At the HSE06 on r2SCAN geometries level, an O atom (bonded to 4 In; 3.49 Å from the defect) at an O vacancy (charge 0; the missing O was bonded to 4 In; nearest metals In at 1.8 Å, In at 2.2 Å, In at 2.3 Å, In at 2.4 Å and Ga at 3.6 Å) in indium gallium oxide (amorphous, 3 In per 1 Ga) (remark: such values missed their lab check; a learned potential made the glass; the sign means little, as η is near 1) shows an oxygen-17 quadrupolar coupling C_Q of 2.64 MHz.